Computed values

Cu$_{3}$Ga (P6$_{3}$/mmc), (0001)-oriented surface, film thickness 8.5 Å by GGA-PBE → density of states within about 0.2 eV of the Fermi level 0.363 states/eV per atom
Ge$_{11}$AsSi$_{4}$ (Cm), pair in the close arrangement by CHGNet 0.3.0 (machine-learned potential) → interaction energy of the pair (negative for attraction) -0.019 eV
Cd$_{8}$Zn$_{3}$HgS$_{2}$Se$_{10}$ (P1) by r²SCAN (remark: doubtful: it includes the strain energy of another functional's geometry) → formation energy -0.7 eV/atom
hexagonal Li$_{3}$P (P6$_{3}$/mmc), (10-10)-oriented surface, film thickness 3.6 Å by GGA-PBEsol → surface energy 1.0 J/m2